Relaxed structures from a DFT study of these cases:
- Cu on Ga's site with added H near the interface of amorphous HfO2 on amorphous InGaZnO4
- Cu on Ga's site near the interface of amorphous HfO2 on amorphous InGaZnO4

They can include metastable forms and reference structures, such as a clean host or a free molecule. Learned potentials proposed many of the starting structures, and made any amorphous part.

A periodic cell (CuGa19HHf40In20O160Zn20, charge +4, net moment 1 μB), relaxed in r2SCAN:
261
Lattice="11 0 0 0 11 0 0 0 26.3517" pbc="T T T"
O 7.831 0.977 0.12
O 6.042 8.376 0.128
In 1.725 9.323 0.221
O 5.185 0.081 0.461
O 4.355 5.717 0.455
Ga 0.932 4.372 0.713
O 3.417 8.231 0.709
In 9.491 2.202 0.855
O 10.421 5.638 0.928
Zn 5.213 2.042 0.968
O 0.19 8.012 1.101
Zn 6.974 7.485 1.602
O 7.586 9.791 1.583
O 7.177 5.414 1.709
In 4.818 9.566 1.806
In 9.715 9.6 1.836
O 0.76 10.33 1.844
In 1.894 1.067 1.901
O 1.931 5.459 1.922
Zn 7.222 0.607 2.039
O 0.881 2.937 2.043
O 3.687 2.152 2.203
O 6.667 2.428 2.302
Ga 9.007 5.52 2.257
O 8.77 7.482 2.291
Ga 0.632 6.778 2.414
In 3.611 6.691 2.459
O 9.213 0.863 2.639
O 9.254 3.664 2.633
O 5.392 7.785 2.82
Zn 2.927 3.776 2.885
Zn 6.2 4.198 2.949
O 3.209 10.439 2.86
O 1.906 7.849 3.186
O 5.89 10.921 3.407
O 4.504 4.871 3.469
O 10.454 5.952 3.628
Ga 1.579 9.648 3.592
Zn 4.215 0.937 3.713
Zn 8.187 2.464 3.847
In 0.109 3.871 3.826
O 10.326 9.325 3.906
O 1.212 0.636 4.107
In 9.153 7.63 4.531
In 10.175 0.391 4.598
O 2.007 4.068 4.595
O 7.692 6.017 4.553
In 5.848 7.23 4.804
O 3.713 6.859 4.905
Ga 6.823 10.407 4.895
O 6.775 3.32 4.976
O 7.326 8.696 5.013
O 10.188 2.649 5.215
O 8.148 0.711 5.258
O 3.752 1.718 5.402
O 2.049 9.453 5.459
In 3.666 4.828 5.571
Ga 7.279 4.835 5.908
Zn 5.453 2.191 5.989
In 2.011 0.629 6.098
Ga 2.997 8.021 6.109
O 5.646 5.63 6.329
O 5.978 0.066 6.441
O 9.933 7.512 6.486
O 10.907 10.731 6.499
O 4.745 8.476 6.753
Zn 0.399 8.789 6.771
Ga 10.642 3.049 6.967
Ga 7.747 0.994 7.101
O 8.322 4.914 7.431
O 1.842 7.408 7.385
O 0.075 4.757 7.467
Ga 4.823 10.127 7.546
O 1.003 1.906 7.623
O 6.483 2.323 7.649
O 3.308 4.465 7.601
Ga 9.774 6.098 7.602
O 3.106 10.747 7.737
O 9.183 2.174 7.793
Zn 5.529 6.959 7.766
Zn 1.758 5.591 8.092
O 8.348 10.65 8.209
In 10.37 0.357 8.43
O 7.14 7.36 8.738
O 0.572 9.523 8.839
In 7.812 3.456 8.956
Zn 5.475 1.541 9.173
Zn 2.013 2.208 9.2
Ga 4.185 4.522 9.299
O 4.525 6.402 9.306
Ga 2.336 9.968 9.267
O 5.555 10.527 9.25
O 10.209 6.666 9.363
In 7.503 9.234 9.424
O 3.952 2.638 9.616
O 3.662 8.835 9.88
O 6.121 4.443 10.021
O 2.405 5.373 10.127
Ga 10.876 8.318 10.084
O 7.043 1.839 10.344
O 2.275 0.421 10.357
O 10.205 0.981 10.373
In 6.346 6.561 10.578
Ga 3.152 7.121 10.564
O 9.277 9.076 10.629
O 8.925 3.937 10.681
Ga 9.602 5.667 10.814
Cu 4.686 10.031 10.904
O 1.422 2.728 10.985
O 1.407 7.917 11.057
H 5.933 1.057 11.31
O 6.522 8.662 11.273
In 8.483 0.695 11.379
Zn 0.715 0.593 11.584
In 3.41 1.883 11.646
Zn 6.902 3.449 11.722
Ga 1.709 4.409 11.668
O 8.184 6.419 11.687
O 5.169 0.642 11.78
O 10.991 5.19 11.903
O 4.544 6.771 11.915
O 3.513 3.947 12.178
O 4.043 9.451 12.499
O 0.257 9.942 12.543
In 9.916 3.259 12.555
In 8.583 8.463 12.578
O 7.979 2.197 12.872
Ga 4.482 5.251 12.927
Ga 1.055 8.334 12.952
O 8.107 10.534 13.016
Zn 5.519 8.353 13.098
O 10.805 1.529 13.184
O 6.218 4.581 13.166
O 2.701 0.965 13.364
O 2.016 6.692 13.438
O 10.386 7.487 13.361
O 1.147 3.899 13.594
Zn 7.745 5.857 13.765
O 7.122 7.699 13.87
O 9.373 4.649 14.025
Zn 10.287 10.706 13.97
Hf 0.225 5.741 14.154
Zn 3.341 10.24 14.157
Hf 1.452 2.094 14.483
Hf 7.447 0.996 14.612
O 4.29 5.557 14.749
O 1.855 8.878 14.695
O 4.66 8.428 14.934
O 5.683 2.284 15.047
Hf 3.008 7.146 15.24
Hf 5.698 4.253 15.403
O 8.982 10.905 15.398
O 0.685 0.321 15.516
O 8.451 2.389 15.711
O 7.345 5.277 15.724
O 6.099 10.863 15.675
O 2.899 2.619 15.832
O 1.651 5.688 15.811
O 0.121 2.797 15.926
O 10.204 6.044 15.93
O 3.398 10.704 16.043
Hf 9.201 4.288 16.217
Hf 4.553 1.279 16.495
Hf 10.014 1.177 16.587
Hf 5.811 9.031 16.618
Hf 1.293 9.736 16.704
O 7.519 8.138 16.864
O 2.418 7.89 17.087
O 10.814 8.276 17.131
O 5.391 4.252 17.322
Hf 1.777 3.356 17.473
Hf 0.613 6.425 17.451
O 10.889 4.345 17.642
O 5.039 7.368 17.644
O 10.489 10.617 17.837
O 5.855 1.449 18.019
O 8.303 4.633 17.975
Hf 6.75 6.104 18.088
Hf 9.039 8.786 18.115
O 3.477 2.272 18.245
O 9.342 2.02 18.303
O 2.28 10.273 18.314
O 5.158 9.855 18.442
O 2.118 5.151 18.54
O 1.033 1.979 18.645
O 7.997 10.447 18.576
Hf 3.558 8.498 18.944
Hf 5.229 3.205 19.124
O 8.099 7.203 19.143
Hf 9.835 3.821 19.317
O 10.588 6.102 19.318
Hf 9.647 0.464 19.643
Hf 2.552 0.848 19.648
O 1.665 7.764 19.634
Hf 6.313 0.218 19.716
O 5.84 5.314 19.657
O 9.967 8.851 19.985
O 6.843 2.499 20.152
O 4.557 1.251 20.349
Hf 1.393 5.756 20.366
O 0.49 0.158 20.603
O 8.633 4.816 20.561
O 4.292 7.589 20.588
O 2.996 9.902 20.572
O 4.16 3.824 20.741
O 0.448 4.022 20.727
O 9.667 2.237 20.78
O 8.095 0.173 20.938
Hf 9.255 6.747 20.875
Hf 0.806 9.105 20.994
O 2.266 1.976 21.369
O 5.967 9.904 21.415
Hf 4.684 5.712 21.524
Hf 7.545 3.53 21.712
O 0.169 7.022 21.741
Hf 0.379 2.226 21.864
O 7.861 7.81 21.868
O 2.568 5.954 21.974
Hf 4.169 9.213 22.204
Hf 4.124 2.304 22.255
O 6.496 5.186 22.303
Hf 7.882 9.777 22.392
O 2.07 8.684 22.582
O 10.014 9.556 22.585
O 4.003 0.202 22.819
O 6.158 2.399 22.869
O 8.952 5.667 22.9
O 4.139 4.266 23.134
O 5.075 7.359 23.101
O 8.686 2.905 23.267
Hf 1.519 6.959 23.431
O 0.601 0.811 23.465
O 0.393 3.391 23.52
Hf 7.235 6.708 23.546
O 8.478 0.121 24.046
O 7.237 8.737 24.124
O 3.28 2.142 24.273
Hf 9.71 4.401 24.33
Hf 10.386 10.421 24.367
O 6.093 0.277 24.548
Hf 7.278 1.966 24.544
O 3.917 9.261 24.521
O 0.075 6.035 24.602
O 2.938 6.307 24.723
Hf 4.096 0.246 24.839
O 0.581 8.645 24.881
Hf 1.19 2.072 25.011
O 5.794 5.781 24.99
Hf 4.016 4.266 25.062
O 8.432 6.298 25.319
Hf 4.518 7.444 25.29
O 5.588 3.036 25.693
O 8.288 3.505 25.66
Hf 7.23 9.996 25.764
O 10.747 0.847 25.929
Hf 10.123 7.273 25.868
O 9.261 9.257 25.94
O 10.782 3.383 25.953
O 2.298 3.682 26.002
O 2.363 0.401 26.099
Zn 6.985 4.824 26.225

A periodic cell (CuGa19HHf40In20O160Zn20, charge +4, net moment 1 μB), relaxed in r2SCAN:
261
Lattice="11 0 0 0 11 0 0 0 26.3517" pbc="T T T"
O 7.833 0.975 0.113
O 6.049 8.364 0.129
In 1.735 9.312 0.228
O 5.194 0.066 0.449
O 4.356 5.7 0.459
Ga 0.932 4.37 0.715
O 3.426 8.223 0.716
In 9.49 2.201 0.865
O 10.417 5.624 0.925
Zn 5.233 2.03 0.972
O 0.202 8.001 1.105
Zn 6.981 7.476 1.61
O 7.588 9.785 1.587
O 7.181 5.405 1.726
In 4.832 9.56 1.813
In 9.723 9.603 1.841
O 0.772 10.323 1.837
In 1.898 1.065 1.904
O 1.938 5.463 1.912
Zn 7.245 0.604 2.047
O 0.887 2.936 2.038
O 3.696 2.147 2.183
O 6.692 2.422 2.29
Ga 9.012 5.512 2.266
O 8.783 7.476 2.277
Ga 0.644 6.777 2.423
In 3.62 6.68 2.487
O 9.237 0.836 2.616
O 9.26 3.653 2.636
O 5.403 7.779 2.822
O 3.222 10.443 2.848
Zn 2.936 3.767 2.873
Zn 6.221 4.178 2.978
O 1.916 7.849 3.191
O 5.895 10.921 3.386
O 4.512 4.851 3.458
O 10.462 5.947 3.624
Ga 1.597 9.652 3.59
Zn 4.228 0.943 3.706
In 0.119 3.866 3.827
Zn 8.214 2.462 3.884
O 10.34 9.317 3.903
O 1.22 0.639 4.091
In 9.163 7.628 4.529
In 10.188 0.378 4.603
O 2.015 4.074 4.575
O 7.706 6.01 4.553
In 5.864 7.227 4.811
O 3.728 6.839 4.882
Ga 6.836 10.409 4.873
O 6.769 3.319 4.967
O 7.338 8.698 4.992
O 8.155 0.719 5.229
O 10.175 2.637 5.192
O 3.75 1.754 5.372
O 2.099 9.471 5.441
In 3.684 4.802 5.56
Ga 7.29 4.822 5.91
Zn 5.438 2.183 6.025
In 2.03 0.637 6.085
Ga 3.007 8.01 6.076
O 5.654 5.618 6.316
O 5.974 0.063 6.397
O 9.919 7.526 6.486
O 10.95 10.725 6.488
O 4.76 8.45 6.731
Zn 0.41 8.784 6.776
Ga 10.62 3.048 6.952
Ga 7.75 0.999 7.087
O 1.835 7.393 7.325
O 0.09 4.761 7.381
O 8.345 4.874 7.418
Ga 4.849 10.109 7.516
O 0.999 1.913 7.596
O 3.328 4.449 7.587
Ga 9.78 6.083 7.575
O 6.472 2.294 7.655
O 3.151 10.787 7.721
O 9.186 2.152 7.772
Zn 5.534 6.936 7.763
Zn 1.761 5.58 8.053
O 8.41 10.594 8.08
In 10.382 0.368 8.422
O 7.175 7.254 8.716
O 0.602 9.534 8.831
In 7.809 3.442 8.992
Zn 2.018 2.242 9.155
Ga 2.358 10.026 9.242
O 5.639 10.426 9.191
Zn 5.506 1.45 9.251
Ga 4.213 4.487 9.285
O 4.548 6.379 9.309
O 10.277 6.674 9.31
In 7.638 9.146 9.278
O 3.962 2.593 9.572
O 3.581 8.817 9.83
O 2.364 5.394 10.042
O 6.092 4.391 10.059
Ga 10.934 8.311 10.071
O 7.118 1.815 10.238
O 2.267 0.448 10.36
O 10.149 0.905 10.386
O 9.137 3.929 10.52
Ga 3.137 7.105 10.517
In 6.349 6.52 10.583
O 9.319 9.02 10.611
Ga 9.645 5.676 10.746
Cu 4.938 9.705 10.849
O 1.381 2.764 10.926
O 1.41 7.881 11.099
O 6.586 8.791 11.12
In 8.375 0.648 11.356
Zn 0.677 0.575 11.564
In 3.348 1.932 11.601
Ga 1.668 4.451 11.6
O 8.202 6.412 11.608
Zn 6.522 3.147 11.794
O 10.993 5.244 11.918
O 4.54 6.824 11.903
O 3.455 4.05 12.09
O 5.291 1.639 12.299
In 9.839 3.248 12.457
In 8.618 8.437 12.564
O 4.389 9.626 12.565
O 0.278 9.932 12.565
O 7.991 2.175 12.87
Ga 4.447 5.289 12.91
Ga 1.033 8.304 12.972
O 8.157 10.509 13.038
O 10.777 1.547 13.168
O 6.169 4.575 13.17
O 2.632 0.972 13.318
H 5.139 1.776 13.253
Zn 5.513 8.291 13.33
O 10.385 7.47 13.395
O 2.007 6.675 13.488
O 1.152 3.897 13.574
Zn 7.754 5.795 13.686
O 7.188 7.63 13.799
Zn 10.24 10.715 13.933
O 9.371 4.614 14.005
Hf 0.222 5.701 14.143
Zn 3.241 10.254 14.061
Hf 1.397 2.099 14.431
Hf 7.461 0.977 14.602
O 1.87 8.869 14.698
O 4.254 5.529 14.751
O 5.651 2.283 14.999
O 4.664 8.296 15.161
Hf 2.992 7.119 15.278
Hf 5.691 4.266 15.383
O 8.968 10.891 15.418
O 0.659 0.325 15.517
O 8.424 2.373 15.738
O 7.341 5.266 15.714
O 6.087 10.875 15.704
O 2.885 2.632 15.796
O 0.104 2.82 15.916
O 1.656 5.596 15.879
O 10.207 6.032 15.926
O 3.353 10.706 15.986
Hf 9.176 4.294 16.199
Hf 4.469 1.261 16.396
Hf 10.015 1.173 16.574
Hf 5.782 9.053 16.693
Hf 1.295 9.745 16.697
O 7.477 8.112 16.913
O 2.365 7.86 17.114
O 10.778 8.293 17.127
O 5.386 4.292 17.327
Hf 1.754 3.482 17.357
Hf 0.585 6.45 17.458
O 10.884 4.35 17.651
O 5.032 7.399 17.796
O 10.476 10.636 17.85
O 5.751 1.486 18.013
O 8.302 4.641 17.978
Hf 6.752 6.142 18.088
Hf 9.017 8.806 18.117
O 3.59 2.132 18.202
O 9.43 2.027 18.322
O 2.271 10.247 18.323
O 5.116 9.893 18.512
O 1.24 2.037 18.573
O 2.125 5.172 18.551
O 7.951 10.477 18.581
Hf 3.533 8.481 18.978
Hf 5.263 3.291 19.155
O 8.113 7.215 19.163
Hf 9.819 3.843 19.325
O 10.583 6.109 19.326
Hf 9.622 0.455 19.663
Hf 2.596 0.809 19.67
O 5.849 5.333 19.679
O 1.645 7.772 19.67
Hf 6.281 0.171 19.801
O 9.948 8.911 19.984
O 6.864 2.54 20.125
O 4.58 1.253 20.385
Hf 1.388 5.757 20.375
O 0.489 0.191 20.581
O 8.621 4.828 20.57
O 4.262 7.596 20.643
O 2.981 9.907 20.604
O 4.144 3.838 20.735
O 0.446 4.014 20.715
O 9.656 2.24 20.794
Hf 9.247 6.743 20.892
O 8.072 0.176 20.968
Hf 0.785 9.121 21.016
O 2.275 1.97 21.364
O 5.961 9.888 21.435
Hf 4.675 5.722 21.554
Hf 7.555 3.535 21.735
O 0.153 7.028 21.752
Hf 0.384 2.224 21.862
O 7.863 7.804 21.889
O 2.551 5.946 21.989
Hf 4.146 9.199 22.245
Hf 4.121 2.304 22.274
O 6.489 5.181 22.321
Hf 7.9 9.767 22.422
O 2.059 8.684 22.598
O 10.029 9.56 22.581
O 4.002 0.199 22.831
O 6.16 2.393 22.855
O 8.94 5.645 22.911
O 4.136 4.265 23.139
O 5.076 7.351 23.124
O 8.684 2.892 23.285
Hf 1.505 6.955 23.449
O 0.607 0.807 23.461
O 0.392 3.387 23.519
Hf 7.234 6.699 23.569
O 8.492 0.107 24.053
O 7.247 8.73 24.135
O 3.286 2.14 24.278
Hf 9.709 4.391 24.346
Hf 10.396 10.42 24.386
O 6.102 0.265 24.536
O 3.917 9.255 24.528
Hf 7.275 1.96 24.557
O 0.064 6.03 24.61
O 2.932 6.307 24.728
Hf 4.104 0.242 24.852
O 0.581 8.635 24.889
Hf 1.193 2.067 25.012
O 5.789 5.767 25.007
Hf 4.018 4.258 25.073
O 8.425 6.296 25.33
Hf 4.513 7.433 25.314
O 5.589 3.015 25.683
O 8.286 3.504 25.672
Hf 7.232 9.994 25.776
O 10.752 0.839 25.925
Hf 10.119 7.268 25.887
O 9.267 9.254 25.949
O 10.784 3.37 25.954
O 2.295 3.681 25.997
O 2.366 0.397 26.093
Zn 6.989 4.822 26.245

A periodic cell (CuGa19HHf40In20O160Zn20, charge +1, net moment 2 μB), relaxed in r2SCAN:
261
Lattice="11 0 0 0 11 0 0 0 26.3517" pbc="T T T"
O 7.866 1.042 0.074
O 6.055 8.399 0.11
In 1.723 9.319 0.233
O 4.387 5.705 0.425
O 5.187 0.086 0.471
Ga 0.876 4.342 0.717
O 3.438 8.269 0.662
In 9.528 2.168 0.885
O 10.384 5.602 0.884
Zn 5.23 2.029 0.985
O 0.21 7.965 1.128
O 7.623 9.783 1.546
Zn 6.974 7.488 1.583
O 7.181 5.42 1.688
In 4.846 9.563 1.82
In 1.884 1.049 1.901
In 9.699 9.553 1.859
O 0.748 10.297 1.858
O 0.756 2.848 1.988
O 1.847 5.368 1.995
Zn 7.254 0.594 2.078
O 3.659 2.167 2.197
Ga 9 5.511 2.225
In 3.64 6.602 2.179
O 8.772 7.454 2.31
O 6.608 2.413 2.365
Ga 0.66 6.777 2.484
O 9.227 3.667 2.635
O 9.235 0.875 2.663
O 5.357 7.74 2.781
O 3.212 10.457 2.828
Zn 2.959 3.788 2.906
Zn 6.193 4.207 2.901
O 1.999 7.828 3.145
O 5.857 10.854 3.431
O 4.521 4.901 3.485
O 10.46 5.935 3.642
Ga 1.64 9.623 3.578
Zn 4.245 0.951 3.7
Zn 8.158 2.449 3.84
In 0.104 3.848 3.791
O 10.306 9.288 3.929
O 1.217 0.616 4.097
O 7.668 5.958 4.545
In 9.105 7.598 4.522
In 10.179 0.368 4.593
O 1.998 3.995 4.597
In 5.792 7.125 4.732
Ga 6.81 10.353 4.899
O 6.792 3.251 5.037
O 3.691 6.825 5.006
O 7.256 8.62 5.02
O 10.187 2.633 5.191
O 8.154 0.645 5.258
O 3.755 1.727 5.391
O 2.088 9.45 5.447
In 3.644 4.8 5.574
Ga 7.275 4.785 5.917
In 2.023 0.63 6.077
Zn 5.441 2.161 6.054
Ga 3.007 8.027 6.162
O 5.642 5.569 6.344
O 5.975 0.056 6.423
O 9.899 7.522 6.477
O 10.947 10.727 6.495
O 4.731 8.479 6.83
Zn 0.381 8.792 6.754
Ga 10.625 3.059 6.935
Ga 7.737 0.987 7.094
O 0.077 4.771 7.409
O 8.345 4.875 7.42
O 1.796 7.434 7.397
O 0.998 1.921 7.591
O 3.28 4.456 7.606
Ga 9.762 6.096 7.582
Ga 4.841 10.149 7.562
O 6.469 2.278 7.7
Zn 5.558 6.94 7.739
O 3.124 10.793 7.743
O 9.194 2.153 7.76
Zn 1.737 5.609 8.083
O 8.414 10.602 8.118
In 10.387 0.39 8.42
O 7.205 7.238 8.692
O 0.589 9.562 8.854
In 7.832 3.446 8.985
Zn 2.038 2.27 9.127
O 5.65 10.475 9.213
Ga 4.235 4.491 9.26
O 4.558 6.377 9.307
O 10.27 6.702 9.316
In 7.596 9.146 9.274
Ga 2.353 10.022 9.266
Zn 5.537 1.472 9.369
O 3.956 2.622 9.57
O 3.604 8.829 9.863
O 6.099 4.382 10.048
O 2.348 5.443 10.059
Ga 10.91 8.344 10.082
O 7.225 1.845 10.243
O 2.251 0.457 10.372
O 10.175 0.918 10.393
O 9.181 3.938 10.508
Ga 3.146 7.121 10.516
In 6.358 6.508 10.568
O 9.282 9.039 10.626
Ga 9.659 5.686 10.748
O 1.365 2.813 10.892
Cu 4.931 9.753 10.901
O 1.406 7.935 11.097
O 6.528 8.693 11.078
In 8.42 0.611 11.367
Zn 0.684 0.567 11.585
In 3.281 1.977 11.611
Ga 1.665 4.486 11.597
O 8.209 6.397 11.61
Zn 6.514 3.057 11.822
O 5.25 1.39 11.886
O 0.005 5.283 11.923
O 4.526 6.855 11.924
O 3.458 4.064 12.079
In 9.84 3.234 12.441
H 5.202 0.646 12.514
In 8.611 8.427 12.586
O 0.223 9.927 12.562
O 4.533 9.825 12.692
O 7.97 2.141 12.883
Ga 4.452 5.3 12.905
Ga 1.03 8.32 12.977
O 8.048 10.48 13.024
O 6.144 4.516 13.125
O 10.784 1.551 13.164
O 2.605 0.987 13.316
Zn 5.514 8.308 13.345
O 10.384 7.485 13.414
O 2.006 6.694 13.462
O 1.165 3.902 13.566
Zn 7.739 5.746 13.664
O 7.176 7.586 13.786
O 9.386 4.597 13.979
Zn 10.292 10.729 13.982
Hf 0.223 5.707 14.143
Zn 3.292 10.311 14.149
Hf 1.416 2.126 14.473
Hf 7.443 0.966 14.633
O 4.254 5.535 14.737
O 1.898 8.9 14.672
O 5.666 2.259 15.057
O 4.679 8.286 15.169
Hf 2.993 7.139 15.264
Hf 5.666 4.236 15.39
O 8.982 10.883 15.401
O 0.671 0.322 15.515
O 7.34 5.201 15.646
O 8.434 2.357 15.727
O 6.098 10.838 15.704
O 2.881 2.627 15.828
O 1.64 5.653 15.83
O 0.084 2.803 15.918
O 10.187 6.017 15.913
O 3.372 10.736 16.049
Hf 9.177 4.273 16.195
Hf 4.532 1.279 16.518
Hf 10.007 1.17 16.593
Hf 5.802 9.035 16.71
Hf 1.298 9.746 16.719
O 7.496 8.089 16.898
O 2.386 7.881 17.102
O 10.795 8.271 17.112
O 5.383 4.266 17.323
Hf 0.584 6.417 17.443
Hf 1.769 3.368 17.471
O 10.878 4.34 17.647
O 5.045 7.389 17.806
O 10.488 10.612 17.828
O 5.851 1.464 18.03
O 8.29 4.632 17.951
Hf 6.732 6.112 18.13
Hf 9.027 8.771 18.122
O 9.327 1.996 18.308
O 3.47 2.289 18.252
O 2.253 10.277 18.335
O 2.107 5.157 18.544
O 5.115 9.899 18.49
O 1.027 1.981 18.631
O 7.973 10.429 18.563
Hf 3.541 8.502 18.992
Hf 5.217 3.216 19.146
O 8.101 7.197 19.171
Hf 9.822 3.799 19.307
O 10.578 6.127 19.309
Hf 6.306 0.243 19.739
Hf 9.656 0.435 19.65
Hf 2.553 0.852 19.674
O 5.824 5.307 19.675
O 1.655 7.778 19.661
O 9.968 8.92 19.966
O 6.84 2.506 20.158
O 4.554 1.27 20.359
Hf 1.381 5.773 20.369
O 8.62 4.795 20.533
O 0.505 0.172 20.604
O 4.266 7.592 20.623
O 2.994 9.925 20.594
O 0.427 4.036 20.712
O 9.678 2.221 20.771
O 4.163 3.829 20.779
O 8.098 0.177 20.93
Hf 9.251 6.709 20.896
Hf 0.786 9.123 21.025
O 2.265 1.999 21.375
O 5.975 9.918 21.428
Hf 4.674 5.72 21.576
Hf 7.54 3.534 21.732
O 0.159 7.027 21.739
O 7.892 7.83 21.848
Hf 0.376 2.244 21.873
O 2.55 5.939 21.976
Hf 4.175 9.224 22.238
Hf 4.122 2.333 22.312
O 6.513 5.199 22.269
Hf 7.89 9.778 22.394
O 2.073 8.69 22.589
O 10.058 9.555 22.565
O 4.022 0.221 22.831
O 6.158 2.417 22.873
O 8.96 5.647 22.858
O 5.08 7.382 23.072
O 4.147 4.286 23.2
O 8.704 2.899 23.268
O 0.599 0.815 23.449
Hf 1.529 6.964 23.444
O 0.403 3.402 23.517
Hf 7.252 6.716 23.548
O 8.504 0.114 24.023
O 7.249 8.755 24.116
O 3.256 2.118 24.288
Hf 9.685 4.424 24.349
Hf 10.393 10.417 24.37
O 3.959 9.261 24.499
O 6.112 0.302 24.565
Hf 7.3 1.992 24.578
O 0.095 6.023 24.597
O 2.952 6.338 24.696
Hf 4.115 0.237 24.859
O 5.893 5.836 24.872
O 0.606 8.631 24.883
Hf 1.195 2.064 24.999
Hf 3.996 4.343 25.165
O 8.487 6.338 25.263
Hf 4.581 7.416 25.298
O 8.239 3.592 25.628
O 5.567 3.061 25.719
Hf 7.263 10.021 25.785
O 10.785 0.808 25.922
O 10.745 3.346 25.923
Hf 10.153 7.27 25.866
O 9.294 9.249 25.916
O 2.26 3.686 26.009
O 2.376 0.385 26.111
Zn 6.849 4.829 26.234
